With HSE, we obtain for substitutional Cd on the Hf site in HfO2 (hafnium dioxide) (Pca21) (remark: the host's gap may be too narrow) a (0/-2) defect level above the top of the valence band of 1.17 eV and a (0/-2) defect level below the bottom of the conduction band of 4.90 eV.

With a collision-limit estimate on CCSD(T)//PBE0-D3(BJ), we obtain for the gas-phase reaction [WF5]2 → 2 WF5 (remark: not checked against measurements; a ground state's spin is unsure) a log10(k∞,max/s⁻¹) at 200 °C of 3.2, a log10(k∞,max/s⁻¹) at 300 °C of 6.2 and a log10(k∞,max/s⁻¹) at 400 °C of 8.2.

With CCSD(T) with measured sublimation enthalpies, we obtain for the reaction RuF5(g) + 5/2 chd(g) → Ru(s) + 5/2 C6H6(g) + 5 HF(g) (chd: 1,3-cyclohexadiene) a heat of reaction at 298 K (ΔH) of -6.69 eV.

Calculations on the gas-phase ion-pair formation e⁻ + RuMe → Ru⁺ + CH3⁻ + e⁻ with ωB97M-V//ωB97X-D3(BJ) (remark: not checked against measurements; an atom's spin-orbit lowering may be too small) yield a thermochemical threshold at 0 K of 9.17 eV.

With LAK on r2SCAN geometries, we obtain for a Zn atom (bonded to 4 O at 1.92 to 2.02 Å) in indium zinc oxide (amorphous, 1 In per 1 Zn) (quenched sample no. 3, free of defects) (remark: such values missed their lab check; a learned potential made the glass) a C_Q(⁶⁷Zn) of 22.7 MHz.

With HISS, we obtain for interstitial H in the SiO2/Si(110) interface region (depth 3.4 Å in Si (interface 2), bonded to 2 Si in charge state +1 and to 1 Si in charge state -1) (remark: one site in one model; a metastable level in HSE06; its depth differs with its charge; the same calculation in HSE06 missed its lab check) a defect level (+1/0) above EV of silicon of 1.16 eV and a defect level (0/-1) above EV of silicon of 1.18 eV.

With optB88-vdW//r2SCAN+rVV10, we obtain for MoCl5 adsorbed on a full inhibitor layer of 1-octanethiol (bound by OctSH + OH* → C8H17S* + H2O; 4.5 per nm²), less one molecule per cell, on amorphous Al2O3 film surface with an areal OH density of 7.2/nm² (1.11 nm² periodic slab model) (remark: not checked against measurements; includes a rearrangement of the surface; one patch of a glass that a learned potential made; the slab has a lower form) an adsorption energy for molecular (undissociated) adsorption, negative if favorable of -1.32 eV.

With ωB97X-D3(BJ), we obtain for the product complex of the gas-phase protolysis RuCp2 + HCl → RuCpCl + CpH (singlet) a relative entropy at 298 K and 1 bar (vs. separated reactants) of -125.4 J/(mol K) and a total Hirshfeld charge of the reactant 1 fragment of 0.31 e.

Calculations on a junction of two fcc Ir(111) electrodes with 3.5 F atoms per nm² between them (sequence from the lowest layer up, close-packed rows parallel, top and bottom leads aligned) with r²SCAN (remark: this method missed its lab check; an idealized interface; it has moments that may be an artifact) yield a minimum work of separation of 3.77 J m⁻².

With r2SCAN + harmonic transition-state theory, we obtain for a regular Si-O bond near the interface of SiO2 on the polar faces of GaN (1.3 Å into the amorphous SiO2 from interface 1, the Ga face, (0001), of GaN against SiO2, total charge 0, reaction: among the atoms of Si-O + H2, a step that breaks Ga-O and H-H and forms Ga-H and O-H) (remark: one path at one site in one model; a more direct path may be much lower; only H's modes are counted; no tunnelling; not checked against measurements) a ratio of forward rate constants for H and D, kf(H)/kf(D), at 125 °C of 1.6, a ratio of forward rate constants for H and D, kf(H)/kf(D), at 400 °C of 1.8, a hydrogen-to-deuterium isotope effect on the backward reaction rate at 125 °C of 3.3 and a hydrogen-to-deuterium isotope effect on the backward reaction rate at 400 °C of 2.3.

With r²SCAN, we obtain for substitutional Pt on the Sn site in rutile tin(IV) oxide (electrically neutral) a smallest eigenvalue of the on-site force-constant matrix of Pt of 36.3 eV/Å², an intermediate principal value of the onsite force-constant tensor Φii of the platinum atom of 37.9 eV/Å² and a maximum principal value of the onsite force-constant tensor Φii of the platinum atom of 49.5 eV/Å².

Calculations on PdBi (P63/mmc) (after r2SCAN structural relaxation) with GGA-PBEsol yield a ballistic conductance per unit area across the (0001) plane of 0.714 ×10¹⁵ S/m², a ballistic conductance per unit area across the (10-10) plane of 0.751 ×10¹⁵ S/m², a ballistic conductance per unit area across the (11-20) plane of 0.775 ×10¹⁵ S/m² and a ballistic conductance per unit area across the (10-11) plane of 0.731 ×10¹⁵ S/m².